Calculated properties

- 4H-SiC, Mg_C defect, 4H, Mg_C(k), q = +4, Mg atom relaxed off-site, akin to an Mg_i–vacancy complex: PBEsol (partly with r²SCAN force constants) + T-matrix (remark: not checked against measurements; the defect's scattering is probably a little low; a weak resonance can come from the cell's size; from a small supercell, whose images affect the defect strongly; rough, as an atom is too loosely held to be harmonic) ν_res for phonon scattering 0.38 THz
- β-Si₃N₄, B_N defect, threefold-axis N (2c) replaced by B, charge-neutral, relaxed away from the ideal substitutional position: PBEsol (partly with r²SCAN force constants) + T-matrix (remark: not checked against measurements; this method makes the pure crystal's conductivity far too high) ν_res for phonon scattering 5.1 THz
- cubic GaAs, Pt_Ga defect, net charge -1 e: r²SCAN + T-matrix (remark: not checked against measurements; the defect's scattering is probably a little low; a weak resonance can come from the cell's size; rough, as its electronic state depends on the k-points; sensitive to a small gap between the defect's levels) ν_res for phonon scattering 1.3 THz
- zinc blende BP, Si_B defect, net charge +1 e: HSE06 (partly with r²SCAN force constants) + T-matrix (remark: not checked against measurements) ν_res for phonon scattering 6.6 THz
- zinc blende BN, Cl_N defect, net charge +2 e: HSE06 (partly with r²SCAN force constants) + T-matrix (remark: not checked against measurements; the defect's scattering is probably a little low; a weak resonance can come from the cell's size; from a small supercell, whose images affect the defect strongly) ν_res for phonon scattering 11 THz
- cubic diamond (C), Oᵢ defect, electrically neutral: PBEsol (partly with r²SCAN force constants) + T-matrix (remark: not checked against measurements; from a small supercell, whose images affect the defect strongly) ν_res for phonon scattering 4.1 THz
- MgO in Fm-3m, Mn on Mg's site, neutral, 5 unpaired electrons: HSE06 (partly with r²SCAN force constants) + T-matrix (remark: not checked against measurements; leaves out scattering by the defect's spin or reorientation) ν_res for phonon scattering 5.8 THz
- diamond cubic Si, Co_Si defect, charge-neutral, 1 unpaired spin: r²SCAN + T-matrix (remark: not checked against measurements; leaves out scattering by the defect's spin or reorientation; rough, as its electronic state depends on the k-points) ν_res for phonon scattering 1.7 THz
- wurtzite BeO in P63mc, Si on Be's site, neutral: PBEsol (partly with r²SCAN force constants) + T-matrix (remark: not checked against measurements; rough, as a distortion around the defect is nearly unstable) ν_res for phonon scattering 2.7 THz
- zinc-blende GeSi in F-43m, Pb on Si's site, ordered model, neutral: r²SCAN + T-matrix (remark: not checked against measurements; the real, disordered material conducts heat much less well) ν_res for phonon scattering 1.7 THz
- zinc blende GaP in F4̄3m, Znᵢ defect, net charge +2 e: r²SCAN + T-matrix (remark: not checked against measurements; the defect's scattering is probably a little low; a weak resonance can come from the cell's size) ν_res for phonon scattering 2.2 THz
- ZnInGaO4 in R3m, P on O's site, ordered model, (3 Ga + 1 Zn)-coordinated O site, charge -1: r²SCAN + T-matrix (remark: not checked against measurements; the defect's scattering is probably a little low; a weak resonance can come from the cell's size; the real, disordered material conducts heat much less well) ν_res for phonon scattering 1.9 THz
- corundum (Al₂O₃), Zn_Al defect, net charge -1 e: PBEsol (partly with r²SCAN force constants) + T-matrix (remark: not checked against measurements; the defect's scattering is probably a little low; a weak resonance can come from the cell's size) ν_res for phonon scattering 4.3 THz
- wurtzite AlN in P6₃mc, Fe_Al defect, net charge: -1, number of unpaired electrons: 4: r²SCAN + T-matrix (remark: not checked against measurements; the defect's scattering is probably a little low; a weak resonance can come from the cell's size; leaves out scattering by the defect's spin or reorientation) ν_res for phonon scattering 3.8 THz
- monoclinic Ga₂O₃, Sb_Ga defect, octahedral Ga site, neutral charge state: HSE06 (partly with r²SCAN force constants) + T-matrix (remark: not checked against measurements) ν_res for phonon scattering 1.8 THz
- zinc blende AlP, vacancy on the P sublattice, net charge +1 e: PBEsol (partly with r²SCAN force constants) + T-matrix (remark: not checked against measurements; the defect's scattering is probably a little low; a weak resonance can come from the cell's size; a lower structure may have been missed; this charge state may not be the stable one; rough, as an atom is too loosely held to be harmonic) ν_res for phonon scattering 1.8 THz
- zinc blende InAs, O_As defect, net charge +1 e: r²SCAN + T-matrix (remark: not checked against measurements; the defect's scattering is probably a little low; a weak resonance can come from the cell's size; the host's gap nearly or wholly closes in this functional; rough, as an atom is too loosely held to be harmonic) ν_res for phonon scattering 0.64 THz